DFT results

ωB97X-D3(BJ) gives gaseous OsO3F2⁺ (doublet, cation of: difluorotrioxoosmium) a shortest center-to-ligand Os-O distance of 1.638 Å, a center-to-ligand d_max(Os–O) of 1.810 Å, a shortest center-to-ligand Os-F distance of 1.815 Å, a center-to-ligand d_max(Os–F) of 1.833 Å, a F–Os–F interatomic angle of 82 deg and a F-Os-O bond angle (min.) of 80 deg.

ωB97X-D3(BJ) gives gaseous OsO3F2⁻ (doublet, anion of: difluorotrioxoosmium) a shortest center-to-ligand Os-O distance of 1.697 Å, a center-to-ligand d_max(Os–O) of 1.726 Å, an Os(center)–F(ligand) distance of 1.944 Å, a F–Os–F interatomic angle of 179 deg, a F-Os-O bond angle (min.) of 89 deg and a widest F–Os–O angle of 90 deg.